Crystal, Symmetry, Case, Functional, Remark, Result, observed
A15 Nb3Rh, -, -, PBEsol, -, a 5.104 angstrom; mass density 9.534 g/cm^3; average nearest-neighbour interatomic distance 2.627 angstrom, "a = 5.115 Å (A15, quenched from 1000 C, X-ray diffraction)"
Au2NiSn, "P4/mmm, no. 123", -, PBEsol, without LO-TO splitting, maximum zone-center phonon frequency (no LO-TO splitting) 181 cm^-1, -
Sc6TiV3Ag2, "I4mm, no. 107", -, r²SCAN, not the ground state; doubtful, computed electronic band gap 0.00 eV, -
In6P4AsSb, "P3m1, no. 156", biaxially strained by -2% in the (0001) plane, r²SCAN, -, strain-induced change in total energy 9.366 meV per atom; avg. in-plane stress (+ = tension) -2.758 GPa, -
ordered In0.75Ga0.25P, "R-3m, no. 166", at 1.5 GPa, HSE06, doubtful, DOS within ~0.2 eV of E_F 0.359 states/eV per atom, -
C24H15BiF6O8S8, "P-1, no. 2", -, r2SCAN+D3(BJ), -, bulk modulus K 23 GPa, -
CrWCo10, Cm, -, PET-OMat-S (machine-learned potential), -, volume per atom 11.2 Å³ per atom, -
NaO2Br, "C2/c, no. 15", constrained to the NaO2Cl lattice, r²SCAN, -, CBM effective mass 0.67 mₑ, -
Pb3Zn2Te5, "Cm, no. 8", -, PBEsol, -, average Pb-site bond length (4 nearest neighbors) 3.137 angstrom, -
USn, "R-3m, no. 166", -, LDA, -, DOS within ~0.2 eV of E_F 2.441 states/eV per atom; average Fermi velocity 2.323 10⁵ m/s; degree of spin polarisation around E_F 38.81 %; highest spin magnetic moment among all atomic sites 1.575 μB, -
ordered Ir2Si0.5Ge0.5, "Pmn2_1, no. 31", +3.6% [100]/[001] shear strain, HISS, -, DOS within ~0.4 eV of E_F 0.298 states/eV per atom; strain-induced change in total energy 7.423 meV per atom; tangential stress 4.874 GPa, -
MoSnS2Se2, "R3m, no. 160", at 3 GPa, HSE06+D3(BJ), doubtful, computed direct band gap 1.683 eV, -
Fe3Sn, "P6_3/mmc, no. 194", -, HSE06, -, computed electronic band gap 0.00 eV, -
chalcopyrite-type zinc tin antimonide, -, +3% [100] uniaxial strain, vdW-DF-C09, -, strain-induced change in total energy 4.105 meV per atom; stress along the uniaxial loading direction (positive for tension) 1.220 GPa, -
Pu4CeCo3, "I4/mcm, no. 140", -, PBEsol, doubtful, magnetization M 2.49 μ_B/atom, -
Ga5Al3PSb7, "Pmm2, no. 25", -, r²SCAN, -, a 4.291 angstrom; lattice parameter b 8.598 angstrom; lattice parameter c 12.10 angstrom; mass density 4.884 g/cm^3; average nearest-neighbour interatomic distance 2.589 angstrom, -
Rb2NbBr4I2, "I4/mmm, no. 139", -, MS2, -, DOS within ~0.2 eV of E_F 1.033 states/eV per atom, -
BaNb3O8, "P2_1/m, no. 11", constrained to the BaV3O8 lattice, BEEF-vdW, -, DOS within ~0.4 eV of E_F 0.284 states/eV per atom, -
KP3O8, "C2/m, no. 12", -, LDA, -, computed electronic band gap 4.58 eV, -
ScOBr (scandium oxide bromide), "Pmmn, no. 59", -, HLE17, -, computed direct band gap 3.401 eV, -
MoPtGa, "Cmmm, no. 65", constrained to the MoPtAl lattice, OFR2, -, DOS within ~0.2 eV of E_F 0.519 states/eV per atom, -
IrRu3, "C2/m, no. 12", -, PBEsol+DMFT, -, largest long-lived d-shell local moment in the paramagnetic state 0.122 μB; maximum equal-time d-shell moment 1.589 μB; QP mass enhancement 1.172, -
LuInCr2O8, "P-3m1, no. 164", -, HSE06, -, computed direct band gap 2.265 eV; orientationally averaged effective hole mass (harmonic average) 1.571 mₑ, -
PtNiF2, R-3m, -, rev-vdW-DF2, -, heat of formation -0.82 eV atom⁻¹, -